{"formula": "low quartz (silicon(IV) oxide)", "case": "H–Al complex (H_i–Al_Si), q = -1, S = 1/2, approximately C1 symmetry", "xc": "DFT-HSE06", "remark": "this charge is never the stable one", "N↑ − N↓ summed over all Al atoms [electrons]": 0.00, "N↑ − N↓ summed over all H atoms [electrons]": 0.83, "N↑ − N↓ summed over all O atoms [electrons]": 0.17, "N↑ − N↓ summed over all Si atoms [electrons]": 0.00}
{"formula": "wet-chemical oxidation of the Ge-Ge bond in a GeHF2-GeH3 cluster representing germanium by aqueous PAA (peracetic acid)", "case": "3 additional explicit water molecules, 1 M etchant, stepwise oxidation", "xc": "r2SCAN-D4/SMD//B3LYP-D4", "remark": "this method missed its lab check; the change with temperature is unreliable; ωB97M-V's barriers for Ge and SiGe are far above those from measured etch rates", "log10 of the Eyring rate constant per bond (s⁻¹) at 80 °C and 1 M etchant": 3.3}
{"formula": "TS2 for Si–O bond cleavage in Si(OH)3-OSiH3 (SiO2 cluster model) by aqueous OH⁻", "case": "2 further explicit waters, etchant at 1 mol/L, associative path; at this point: Si-O breaks", "xc": "ωB97M-V/SMD//B3LYP-D4", "WBI of the Si–O bond to the leaving group": 0.27, "intrinsic atomic orbital partial charge on the central silicon atom [e]": 1.88, "charge of the departing O atom in the intrinsic atomic orbital basis [e]": -1.03}
{"formula": "Ti2AlN", "sg": "P63/mmc", "case": "migration of the H interstitial, H adjacent to 1 Al and 2 Ti at the highest saddle for diffusion parallel to the (001) plane", "xc": "DFT-r2SCAN", "lower vibrational energy ħω of H perpendicular to the migration path (host atoms fixed) [meV]": 203, "higher vibrational energy ħω of H perpendicular to the migration path (host atoms fixed) [meV]": 215}
{"formula": "a 3-atom Ag cluster on Ta(110)", "case": "lowest form found, unreacted with the surface", "xc": "DFT-PBEsol", "remark": "the same calculation in r2SCAN+rVV10 missed its lab check", "binding energy per atom relative to isolated adatoms (positive = bound) [eV]": 0.03, "dissociation energy for loss of one atom as an isolated adatom [eV]": 0.07, "E_form per atom (vs. bulk metal) [eV]": -0.30, "E_bind per atom, free-atom reference (positive = stable) [eV]": 3.39}
{"formula": "H atom occupying a grain-boundary interstice in hcp Ru, asymmetric 70° boundary, (10 -6 -4 1)/(8 -6 -2 -9)", "case": "112 sites prescreened with a machine-learned potential, this one at rank 3 from the most stable, 0.99 solute atoms per square nanometre", "xc": "PBEsol + Landauer transport", "remark": "the same calculation in r2SCAN missed its lab check on pure metals' clean boundaries", "increase in resistance-area product over the clean boundary [fΩ m²]": -0.012, "Sharvin-corrected specific resistance [fΩ m²]": 0.751, "average probability that an electron coming from the (10 -6 -4 1) grain is reflected [%]": 51.1, "average probability that an electron coming from the (8 -6 -2 -9) grain is reflected [%]": 57.1, "conductance per area from the Landauer formula [×10¹⁵ S/m²]": 0.7208}
{"formula": "SiMe3(OEt) adsorbed on amorphous Al2O3 with 7.2 OH per nm²", "case": "coverage 0.90 per nm², intact", "xc": "r2SCAN+rVV10", "remark": "one small patch, and a learned potential made the glass; the surface is metastable, as it has a lower form", "sum of the net atomic Bader charges over the adsorbate [e]": 0.00, "VL shift upon adsorption [eV]": -0.76}
{"formula": "face-centered cubic cobalt metal", "case": "substitutional vanadium impurity", "xc": "RPBE", "remark": "this method missed its lab check", "relaxation volume [Å³]": 1.2, "slope of the defect formation energy versus biaxial strain in the (111) plane (tensile positive) [meV/%]": -20, "formation energy change per unit tensile strain under [100] uniaxial stress [meV/%]": -4}
{"formula": "transition state for gas-phase ligand exchange between Hf(CH3O)4 and Si2H6 to give HfH(CH3O)3 and CH3OSiH2SiH3", "case": "singlet reaction channel", "xc": "ωB97X-D3(BJ)", "length of the developing silicon–oxygen bond [Å]": 1.84, "forming-bond Si-O Mayer BO": 0.63}
{"formula": "amorphous Ga-Zn oxide (Ga:Zn = 5:1)", "case": "O atom (bonded to 2 Ga and 1 Zn; 2.78 Å from the defect) at an O vacancy holding one H (charge -1; as H on metal; the missing O was bonded to 2 Ga and 2 Zn; nearest metals Ga at 1.4 Å, Ga at 1.7 Å, Ga at 2.1 Å, Ga at 3.0 Å and Ga at 3.6 Å)", "xc": "LAK on r2SCAN geometries", "remark": "such values missed their lab check; a learned potential made the glass; metals trap two of the electrons, and in HSE06 such forms are almost never as stable as charge +1", "nuclear quadrupole coupling constant C_Q of ¹⁷O [MHz]": 3.70}
{"formula": "non-crystalline InGaZnO4", "case": "O atom (bonded to 2 Ga and 1 Zn; 2.73 Å from the defect) at interstitial H (charge -1; as H on metal; nearest metals In at 1.9 Å, In at 1.9 Å, Ga at 2.8 Å, Ga at 2.8 Å and Zn at 3.2 Å)", "xc": "LAK on r2SCAN geometries", "remark": "such values missed their lab check; a learned potential made the glass; usually not the lowest form at this charge; includes a lasting rearrangement of the glass", "nuclear quadrupole coupling constant C_Q of ¹⁷O [MHz]": 4.64}
{"formula": "non-crystalline In2O3", "case": "O atom (bonded to 3 In; to 4 In without the defect; 3.74 Å from the defect) at interstitial H (charge -1; as a hydroxyl; nearest metals In at 2.6 Å, In at 2.7 Å, In at 2.8 Å, In at 2.9 Å and In at 2.9 Å)", "xc": "DFT-r2SCAN", "remark": "such values missed their lab check; a learned potential made the glass; it may ionize in a larger cell; metals trap two of the electrons, and in HSE06 such forms are almost never as stable as charge +1; includes a lasting rearrangement of the glass", "nuclear quadrupole coupling constant C_Q of ¹⁷O [MHz]": 2.65, "asymmetry ηQ of the quadrupole coupling tensor": 0.66}